Computed values

2-atom Ta cluster on bare β-Si$_3$N$_4$(0001), most stable isomer lying flat on the surface
functional: r²SCAN+rVV10
remark: the surface is metastable, as it has a lower form; the flat form isn't level
closest Ta···Ta contact within the cluster: 2.54 Å
shortest distance to a surface N atom: 1.94 Å
Q$_{Bader}$ of the cluster: 2.28 e
net Hirshfeld spin moment of the cluster: 0.0 μB
adhesion energy relative to the free cluster frozen in its supported geometry (positive = bound): 12.01 eV